Simulation summary

At the HSE06 + SOC level, positive charge carriers (holes) in TaAgTeO₆ in No. 163 shows a Seebeck coefficient α for a doping density of 1e+18/cm³ at 300 K of 674 μV K⁻¹, a Seebeck coefficient α for a doping density of 1e+19/cm³ at 300 K of 476 μV K⁻¹, a Seebeck coefficient α for a doping density of 1e+20/cm³ at 300 K of 283 μV K⁻¹ and a Seebeck coefficient α for a doping density of 1e+21/cm³ at 300 K of 122 μV K⁻¹.
According to HSE06 + SOC, positive charge carriers (holes) in Mg₆SiO₈ in No. 225 has a Seebeck coefficient α for a doping density of 1e+18/cm³ at 900 K of 886 μV K⁻¹, a Seebeck coefficient α for a doping density of 1e+19/cm³ at 900 K of 688 μV K⁻¹, a Seebeck coefficient α for a doping density of 1e+20/cm³ at 900 K of 490 μV K⁻¹ and a Seebeck coefficient α for a doping density of 1e+21/cm³ at 900 K of 290 μV K⁻¹.